Simulation summary

formula; symmetry; system; method; remark; result
SiO₂/Si(001) under 1.5% biaxial tension; -; "Si atom (bonded to 3 Si at 2.35 to 2.52 Å; 2.1 Å from the defect's centre; 8.6 Å into the Si from the interface) at a Si vacancy (charge 0; 7.6 Å into the Si from the interface) in a stack"; r²SCAN ΔSCF on HSE06 geometries; "atoms' shifts narrowly missed their lab check; one small model of the interface; the frozen core made Si's shifts 12% too large in test molecules"; core-level Si 2p binding-energy shift (relative to the same atom without the defect) 0.16 eV
a Si dangling bond (backed by two O and one Si) with added O near the interface of SiO2 on Si0.75Ge0.25(110) strained to Si; -; 1.4 Å into the amorphous SiO2 from interface 1; HISS; "one site in one model; the site was built around H, so may be tight; a lower structure may be missing; the passivant also bonds to other atoms; not checked against measurements"; "passivation reaction energy (negative if exothermic) exchanging atoms with O2 molecules (Fermi level at mid-gap of Si0.75Ge0.25) -5.18 eV; passivation reaction energy (negative if exothermic) from H2O, releasing H2 (Fermi level at mid-gap of Si0.75Ge0.25) -2.42 eV"
Σ3 (111)[1-10] symmetric tilt grain boundary in fluorite NiSi2; -; normal tension at 0 K, lateral dimensions held fixed, 30-site periodic bicrystal, 3.8 Å narrowest, boundaries 16 Å apart, 450 eV basis cutoff, strain taken against the clean bicrystal's length; r²SCAN; -; "distance between the Si-Si neighbours that the load stretches most (at the highest stress) 2.92 Å; radius of the largest void, to the nearest nucleus (at the highest stress) 2.6 Å; largest lateral slip between neighbouring atoms (at the highest stress) 0.0 Å"
F-terminated Ge(001)-(2×1); -; "reaction H2(g) + F* → H* + HF(g) (exchange with a surface group; the two bonds swap partners) at a surface Ge atom, 2.56 nm² slab cell"; RPBE//r²SCAN+rVV10; not checked against measurements; "activation barrier (from the adsorbed state) 1.51 eV; transition-state energy (relative to the separated reactants) 1.62 eV; reverse barrier (from the adsorbed products) 1.67 eV; overall barrier (largest rise from any state to a later one, desorption included) 1.62 eV"
diffusion of the pair of substitutional S and a vacancy on Al sites in bulk θ-CuAl2; -; -; GGA-PBEsol; the same calculation in r2SCAN missed its lab check; migration barrier 0.86 eV
single In atom adsorbed at the B step edge (triangular microfacet) of Ag(111); -; -; transition-state theory on RPBE with r²SCAN+rVV10's prefactor; "the same calculation in r2SCAN+rVV10 missed its lab check on barriers; the prefactor is assumed, and may be tenfold off; only a scale, as the barrier is under 3 kT"; "rate per path of descending the step by exchange (250 °C) 1e+11 s⁻¹; rate per path of descending the step by exchange (400 °C) 1.7e+11 s⁻¹"
non-crystalline Si₂N₂O with functional groups at areal densities of 1.7 nm⁻² (NH₂), 3.4 nm⁻² (OH) and 3.4 nm⁻² (NH); -; etch step (*N)(*O)2Si(NH2) + H2O(g) → (*N)(*O)2Si(OH) + NH3(g) (H2O replacing NH2), Si site with initial bond lengths Si-O 1.63, 1.64 Å and Si-N 1.71, 1.72 Å, breaking the 1.71 Å bond, 1.18 nm² cell; HSE06-D3(BJ)//r²SCAN+rVV10; "one patch of a glass that a learned potential made; one site of one small amorphous model; the surface is metastable, as it has a lower form"; "computed gap of the thin slab with its surface states (before the step) 5.19 eV; highest occupied level of the slab (before the step, relative to vacuum) -6.25 eV; lowest unoccupied level of the slab (before the step, relative to vacuum) -1.06 eV; computed gap of the thin slab with its surface states (at the transition state) 5.03 eV"
hydroxylated (1̄11) face of monoclinic-phase HfO₂ with singly coordinated OH at 2.3 nm⁻² and bridging OH at 2.3 nm⁻²; -; "band of the C-C stretch of CH3 bonded to C (mixed with the C-C stretch of CH2 bonded to C and Si; one mode per cell) at the reacting site after the step O-H* + Si(nPr)Cl3 → O-Si(nPr)Cl2* + HCl, lateral cell size 1.3 nm²"; rev-vdW-DF2; the product may have lower forms; mean length of the stretching bonds 1.530 Å
wurtzite BeO; P6₃mc; V_{Be} center, μ_tot(q = 0) = 2 μB, μ_tot(q = -1) = 1 μB; HSE; -; "mass-weighted displacement ΔQ between the charge states (0/-1) 0.90 amu^½ Å; largest displacement of an atom between the charge states (0/-1) 0.16 Å"
monoclinic ZrO₂; P2₁/c; Sc_{Zr}-Hᵢ pair, charge -1, spin 1/2, about C1 symmetry, nucleus: O with 1 H at 0.98 Å, 1 Sc at 2.14 Å and 2 Zr at 2.22 to 2.24 Å, 2.22 Å from the atom with the most spin; r²SCAN on HSE06 geometries; this charge is never the stable one; "quadrupole coupling eQVzz/h of ¹⁷O -6.38 MHz; net spin on the atom (in its Voronoi cell) 0.025 electrons"
(101) face of α-cristobalite SiO₂ bearing 2.4 –OSi(CH3)3 and 2.4 –OH groups per square nanometer; -; band of the symmetric C-H stretch of CH3 bonded to Si (3 modes per cell) at the reacting site before the step O-H* + HfCl4 → O-HfCl3* + HCl, lateral cell size 1.6 nm²; rev-vdW-DF2; one of several forms of this termination; mean length of the stretching bonds 1.103 Å
reaction TiCl4* → TiCl3* + Cl* on Al-terminated γ-TiAl(110) precovered with 8.8 Cl per nm²; -; simulation cell of 1.37 nm² in the surface plane; harmonic transition-state theory on RPBE//rev-vdW-DF2; "the layer has a lower arrangement that the search missed; the surface itself rearranges; the layer rearranges into a higher form than its reference, and a lower one may exist; the search may have missed a lower arrangement of the layer; may include a further rebuilding of the surface; the layer is metastable; only an estimate, as no saddle converged; may be too fast, as any rise to the separated fragments isn't counted"; log10 of the reaction probability per collision from the gas (300 °C, if the layer doesn't block it) -47.0
amorphous Ga-Zn-O with Ga:Zn = 5:1; -; "Ga atom (with a share of the trapped electrons; neighbours O at 1.87, 1.97 and 2.02 Å; nearest metal Ga at 2.54 Å; 1.38 Å from the defect) at an O vacancy holding one H (charge -1; as H on metal; the missing O was bonded to 2 Ga and 1 Zn; nearest metals Ga at 1.4 Å, Ga at 1.8 Å, Zn at 2.8 Å, Ga at 3.2 Å and Ga at 3.3 Å)"; r²SCAN; "such values missed their lab check; a learned potential made the glass; metals trap two of the electrons"; "quadrupole coupling C_Q of ⁷¹Ga -25.1 MHz; field-gradient asymmetry η 0.64"
bixbyite In₂O₃; -; N_{O}-Hᵢ pair, spin magnetic moments of 1 and 0 μB in charge states +1 and 0, respectively, metastable in charge state +1; DD-r²SCAN; one charge is never the lowest (negative U); "mass-weighted displacement ΔQ between the charge states (+1/0) 2.55 amu^½ Å; largest displacement of an atom between the charge states (+1/0) 0.14 Å"
Co(CH₂CHCH₂)(CO)₃* → Co(CO)₃* + CH₂CHCH₂* on the (100) face of CoSi, Co/Si-terminated, with 2.6 CH₂CHCH₂ nm⁻² preadsorbed; -; simulation cell of 1.56 nm² in the surface plane; harmonic transition-state theory on r²SCAN+rVV10//rev-vdW-DF2; "the same calculation in rev-vdW-DF2 missed its lab check on clean surfaces' barriers; the slab's lower magnetic state isn't used; may be too fast, as any rise to the separated fragments isn't counted"; "log10 of the forward rate constant in s⁻¹ (200 °C) 0.1; log10 of the forward rate constant in s⁻¹ (300 °C) 2.6; log10 of the forward rate constant in s⁻¹ (400 °C) 4.3"
Zn/Ge co-doped rocksalt AlN with 16.7% Zn and 16.7% Ge on the cation sites; -; fully relaxed, single Al₃₂Zn₈Ge₈N₄₈ SQS; GGA-PBEsol; not checked against measurements; lattice constant a 4.114 Å